[r²SCAN] NaCl-type scandium monosulfide(001) surface, d_slab = 7.7 Å: density of states within about 0.2 eV of the Fermi level = 0.446 states/eV per atom
[GGA-PBE] hexagonal niobium dioxide in P63/mmc, #194: density of states within about 0.2 eV of the Fermi level = 0.698 states/eV per atom
[GGA-PBEsol] orthorhombic MoW2 in Fmmm, #69: density of states within about 0.2 eV of the Fermi level = 0.516 states/eV per atom, mean Fermi velocity = 7.420 10⁵ m/s
[GGA-PBE] tetragonal ZrBrCl(100) surface in P4/nmm, #129, d_slab = 11.6 Å: density of states within about 0.2 eV of the Fermi level = 0.892 states/eV per atom
[AM05] orthorhombic NiPdCoMn(110) surface in Pmm2, #25, d_slab = 8.6 Å: density of states within about 0.2 eV of the Fermi level = 0.992 states/eV per atom, spin polarisation near the Fermi level = -50.94 %, largest spin moment on one atom = 3.775 μB
[WC] C16 FeZr2(101) surface, d_slab = 4.2 Å: density of states within about 0.2 eV of the Fermi level = 1.249 states/eV per atom
[LDA] AlCu in P-6m2, (11-20) surface, 4.1 Å film: density of states within about 0.2 eV of the Fermi level = 0.436 states/eV per atom
[r²SCAN] rutile ruthenium dioxide(100) surface, d_slab = 6.7 Å: density of states within about 0.2 eV of the Fermi level = 0.613 states/eV per atom